Calculated properties

With transition-state theory on optB88-vdW//r2SCAN+rVV10, we obtain for bis(ethylcyclopentadienyl)ruthenium adsorbed on a full inhibitor layer of 3-hexyne (bound by hexyne + H* → C6H11*; 3.0 per nm²) on hydroxylated (-111) surface of monoclinic ZrO2, with 4.5 bridging OH groups per nm² (1.33 nm² cell) (remark: not checked against measurements; with estimated vibrations) an activation energy for molecular desorption from the Arrhenius equation at 250 °C of 0.80 eV, a log10 of the molecular desorption rate constant in s⁻¹ at 150 °C of 8.7, a log10 of the molecular desorption rate constant in s⁻¹ at 250 °C of 10.6 and a log10 of the molecular desorption rate constant in s⁻¹ at 350 °C of 11.8.